First-principles data

| Crystal | System | Theory | Remark | XPS chemical shift ΔE<sub>b</sub> of the O 1s level relative to its mean in the defect-free film [eV] |
|---|---|---|---|---|
| low-density a-InGaZnO<sub>4</sub> model with ρ = 5.53 g·cm⁻³ | O atom (neighbours Ga at 1.82 Å (which has 4 O), Zn at 1.98 Å (5 O), In at 2.14 Å (4 O); 2.4 Å from the defect) at an O vacancy (charge 0; the missing O was bonded to 1 In and 2 Ga; nearest metals Ga at 1.6 Å, In at 1.7 Å, Ga at 2.5 Å, Zn at 3.0 Å and Ga at 3.5 Å) | LAK ΔSCF on r2SCAN geometries | not checked against measurements; a learned potential made the glass | -0.04 |